Task: estimate the PBEsol result for a slab model of the (10-10) surface of AlSiO$_3$ (thickness t ≈ 8 Å (ordered-cell indices), Te substitution at the outermost O sites).
Answer: calculated band gap 0.6 eV

Q: What does r2SCAN-L give for a neutral Zn-on-Ca antisite in CaZnSi in P6$_3$/mmc (24-atom cell, chemical potentials of the pure elements) (remark: doubtful: it includes the strain energy of another functional's geometry)?
A: The formation energy is 2.8 eV.